First-principles data

At the r2SCAN+U level, K3CdNi2F9 in P-3m1 shows a cell volume per atom of 14 A^3/atom.
At the r2SCAN meta-GGA level, Au6ZnGa2 in C2/m shows an EFG tensor eigenvalue V_zz for Zn of 8.21 ×10²¹ V/m², a Zn quadrupolar asymmetry parameter η_Q of 0.61, a Zn quadrupolar coupling constant C_Q (absolute value) of 24.2 MHz, a highest nuclear quadrupole resonance frequency of zinc of 6.84 MHz, an EFG tensor eigenvalue V_zz for Ga of 5.20 ×10²¹ V/m² and a Ga quadrupolar asymmetry parameter η_Q of 0.21.
At the r2SCAN meta-GGA level, Ba2EuNbO6 in C2/c, #15 shows a depth of the other spin channel's band edge below the valence band maximum of 0.72 eV and a fully spin-polarised energy range at the bottom of the conduction band of 2.44 eV.
According to r2SCAN+U+rVV10, Br2Cl4K2Ni in I4/mmm, #139 has a Ni quadrupolar coupling constant C_Q (absolute value) of 4.89 MHz, a highest nuclear quadrupole resonance frequency of nickel of 2.44 MHz, an EFG tensor eigenvalue V_zz for Br of 56.5 ×10²¹ V/m², a Br quadrupolar asymmetry parameter η_Q of 0.00, a Br quadrupolar coupling constant C_Q (absolute value) of 422 MHz and a highest nuclear quadrupole resonance frequency of bromine of 211 MHz.
At the r2SCAN meta-GGA level, Ti5Ta4W2 in P-1 shows an occupation n_3d per Ti atom of 2.9, a barycentre of the filled part of the Ti 3d band referenced to the Fermi energy of -1.20 eV, an occupation n_5d per Ta atom of 4.1, a barycentre of the filled part of the Ta 5d band referenced to the Fermi energy of -1.86 eV, an occupation n_5d per W atom of 5.1 and a barycentre of the filled part of the W 5d band referenced to the Fermi energy of -2.01 eV.
At the r2SCAN meta-GGA level, DyNi10Si2 in P4/nmm, #129 shows a ΔE_f of -0.4 eV/atom.
According to r2SCAN+U shifted to the HSE06 gap, Ge2MgNiO6 in C2/c, #15 has a refractive index n (λ → ∞) of 1.78, a high-frequency dielectric constant ε_∞ of 3.16, a refractive index at 589 nm of 1.81, a Δn(λ → ∞) of 0.040, a birefringence (λ = 589 nm) of 0.042 and an Abbe coefficient of 42.
According to HSE06 hybrid DFT, Ag3Cl2F6Zr in C2/m, #12 has a calculated bandgap energy of 0.0 eV.
At the r2SCAN+rVV10 level, Cl2I4K2Ti in C2/m, #12 shows an average electron effective mass of 2.00 m_0.
At the r2SCAN meta-GGA level, BaInPd in Pbcm, #57 shows a reflectance at 450 nm of 45 %, a reflectance at 550 nm of 60 %, a reflectance at 633 nm of 63 % and a reflectance at 650 nm of 63 %.
According to r2SCAN meta-GGA, Pd5Sc3Zn in P63/mcm, #193 has a cell volume per atom of 17 A^3/atom.
According to r2SCAN meta-GGA, AgLa3Pd8 in R3m, #160 has a reflectance at 450 nm of 51 %, a reflectance at 550 nm of 51 %, a reflectance at 633 nm of 53 % and a reflectance at 650 nm of 54 %.
At the r2SCAN meta-GGA level, OZr6 in P-31c, #163 shows a reflectance at 450 nm of 58 %, a reflectance at 550 nm of 59 %, a reflectance at 633 nm of 58 % and a reflectance at 650 nm of 58 %.
At the r2SCAN meta-GGA level, Bi5Nb2O12 in C2/m, #12 shows an EFG tensor eigenvalue V_zz for Nb of -6.58 ×10²¹ V/m², a Nb quadrupolar asymmetry parameter η_Q of 0.42, a Nb quadrupolar coupling constant C_Q (absolute value) of 50.9 MHz and a highest nuclear quadrupole resonance frequency of niobium of 8.36 MHz.
According to r2SCAN meta-GGA, Y6MnGe2S14 in P3 has a Pugh's ratio B/G of 2.12, a longitudinal wave speed c_L of 5.10 km/s, a S-wave velocity V_S of 2.74 km/s, an average speed of sound of 3.06 km/s, a Θ_D of 329 K and a minimum lattice thermal conductivity of 0.77 W m-1 K-1.
At the r2SCAN meta-GGA level, Ta3W in Pm-3n, #223 shows an EFG tensor eigenvalue V_zz for Ta of 23.6 ×10²¹ V/m², a Ta quadrupolar asymmetry parameter η_Q of 0.00, a Ta quadrupolar coupling constant C_Q (absolute value) of 1807 MHz, a highest nuclear quadrupole resonance frequency of tantalum of 387 MHz and an EFG tensor eigenvalue V_zz for W of 0.00 ×10²¹ V/m².
According to r2SCAN meta-GGA, HfNi2Sb2Sc in I-42d, #122 has a Hf quadrupolar coupling constant C_Q (absolute value) of 34.2 MHz, a highest nuclear quadrupole resonance frequency of hafnium of 7.33 MHz, an EFG tensor eigenvalue V_zz for Ni of 1.30 ×10²¹ V/m², a Ni quadrupolar asymmetry parameter η_Q of 0.97, a Ni quadrupolar coupling constant C_Q (absolute value) of 5.09 MHz and a highest nuclear quadrupole resonance frequency of nickel of 2.91 MHz.
According to r2SCAN+U, O6Ta2Ti in C2/m, #12 has an n-type DOS effective mass of 3.4 m_0, an effective density of states at the conduction band edge at 300 K of 1.6e+20 cm⁻³, a separation between the lowest conduction band and the next one of the same spin of 0.01 eV, an effective mass of a hole (m*_h) of 1.1 m_0, an effective hole mass for density of states calculations of 2.5 m_0 and a N_V (300 K) of 9.6e+19 cm⁻³.
According to r2SCAN+rVV10, LaNa3Sc2Se6 in C2/m, #12 has an occupation n_5d per La atom of 1.8, an occupation n_4f per La atom of 0.2, a lanthanum 4f band centre (filled states only, valence band top at zero) of -1.07 eV, an occupation n_3d per Sc atom of 1.6, an occupation n_4p per Se atom of 4.9 and a selenium 4p band centre (filled states only, valence band top at zero) of -1.72 eV.
At the r2SCAN+rVV10 level, Cs10I4O3 in I4/mmm, #139 shows a mean Bader atomic volume of cesium of 38.7 Å^3, a mean Bader atomic volume of oxygen of 19.6 Å^3 and a mean Bader atomic volume of iodine of 59.6 Å^3.
According to r2SCAN meta-GGA, O3SrZr in R-3, #148 has a 15 component of the elastic stiffness tensor in Voigt notation of 15.3 GPa.
According to r2SCAN meta-GGA, B4Bi2Cu5O14 in P-1, #2 has a bulk modulus B of 64 GPa.
According to r2SCAN meta-GGA, AlH6NaSr in F-43m, #216 has a highest nuclear quadrupole resonance frequency of hydrogen of 0.027 MHz.
At the r2SCAN meta-GGA level, AlC6Mn22 in Fm-3m, #225 shows a density of states at the Fermi level of 0.61 per eV per atom.